Crystal; Space group; Method; a [Å]; c-axis length [Å]; Volumetric mass density [g/cc]; Mean NN distance [Å]
HfNb3O6; R-3; r2SCAN meta-GGA; 8.138; 14.54; 6.610; 2.044